First-principles data

MACE-MPA-0 (machine-learned potential) predicts that CuOSY (#25) (+1.6% biaxial strain parallel to (001)) has a mean atomic volume of 17.5 Å3/atom.

r²SCAN+D3(BJ) predicts that AlAs4B3 (#12) has a mean atomic volume of 15.7 Å3/atom.

PBE gives AlCCrTi (#164) (-1% biaxial strain parallel to (0001)) a mean atomic volume of 12.3 Å3/atom.

CHGNet 0.3.0 (machine-learned potential) predicts that FeMnNiO4 (#74) (at p = 2.5 GPa) has a mean atomic volume of 10.6 Å3/atom.